Simulation summary

formula  case  method  remark  log10 of the attempt frequency for reaction from the adsorbed state in s⁻¹ at 250 °C  lg(k/s⁻¹) for the reaction starting from the adsorbed state, 250 °C
amorphous SiO2 with 4.1 OH per nm²  reaction [C4H7O2]* + Ru(tmm)(CO)3 → [C4H7O2]Ru(tmm)(CO)2* + CO (Ru(tmm)(CO)3 = tricarbonyl(trimethylenemethane)ruthenium) at a full inhibitor layer of butanoic acid (bound by nPrCOOH + OH* → C4H7O2* + H2O; 3.4 per nm²), 1.45 nm² cell, gas at 10 Pa  transition-state theory on r2SCAN+rVV10  not checked against measurements; an unconfirmed saddle; one patch of a glass that a learned potential made; the slab has a lower form; with estimated vibrations  11.9  -7.3